r2SCAN predicts that the (021) surface plane of θ-triiron carbide has an electron work function of 4.49 eV.